With r2SCAN+rVV10, we obtain for Ti$_{2}$OSe$_{2}$ (space group #176) an average volume per atom of 17.9 Å^3/atom.
With DFT-r2SCAN, we obtain for Sr$_{3}$MoTe$_{5}$ (space group #28) a formation energy of -1.40 eV atom⁻¹.